Calculated properties

Hf on Si's site next to Si on N's site in beta-Si3N4 [P63/m] (charge -2, spin 1/2, on the N site with 3 Si at a mean 1.74 Å, about C1 symmetry, nucleus: N with 3 Si at 1.70 to 1.81 Å, 4.16 Å from the atom with the most spin) was studied in HSE, where its ¹⁴N isotropic hyperfine coupling constant equals 20.4 MHz, its ¹⁴N dipolar HFCC A_dip (A∥ = A_iso + 2A_dip) equals 2.15 MHz, its ¹⁴N NQCC equals -2.25 MHz, its EFG asymmetry parameter η equals 0.10, its Voronoi spin population of the atom equals 0.054 electrons and its local s-channel spin population (PAW-sphere projection) equals 0.007 electrons.

Within HSE, the complex formed by Mg incorporated on the Zr sublattice and Ta incorporated on the Zr sublattice in monoclinic ZrO₂ [P2₁/c] (charge 0, spin 1/2, about C1 symmetry, nucleus: Zr with 7 O at 2.06 to 2.26 Å, 2.26 Å from the atom with the most spin) (remark: this charge is never the stable one) is found to have a quadrupolar coupling constant of ⁹¹Zr of -30.3 MHz, an EFG asymmetry parameter η of 0.42, a Voronoi spin population of the atom of -0.013 electrons, a local s-channel spin population (PAW-sphere projection) of -0.003 electrons, a net p-electron spin within the atom's projector augmented-wave sphere of -0.001 electrons and a Nd↑ − Nd↓ in the atom's PAW sphere of -0.010 electrons.

Within r²SCAN, vacancy-mediated migration of Re in MoN [Pnma] (substituting for Mo, with an Mo vacancy partner, cell setting b < c < a) is found to have a net Bader charge of the Re atom in the transition state of 1.48 e, a Re magnetic moment at the saddle point of 0.01 μB, a relaxation volume at the saddle point of -2.0 Å³, a closest Re-N contact in the saddle-point configuration of 2.10 Å and a closest Re-Mo contact in the saddle-point configuration of 2.60 Å.

Within r²SCAN+rVV10 on rev-vdW-DF2 geometries, an ordered monolayer of the sulfonic acid C8H18O3S (R-SO3H → RSO3* + H*, R = octyl, H* on a surface anion) on bare (11̄02)-oriented α-Al₂O₃ substrate (molecular coverage 2.74 nm⁻², 2 per periodic cell) (remark: this kind of calculation missed its lab check; such changes were mostly too negative) is found to have a work function shift ΔΦ on coating (vacuum-level step, excluding band bending) of -0.20 eV.